Calculated properties

With HSE06, we obtain for Mg5BeS3Te3 (Cm) an energy at which optical absorption first reaches 10 per micrometre of 4.232 eV, a R at 589 nm of 15.98 %, an optical constant n at 589 nm of 2.332, an Im(ñ) at 589 nm of 0.000, an optical constant n at 193 nm of 2.465 and an Im(ñ) at 193 nm of 1.987.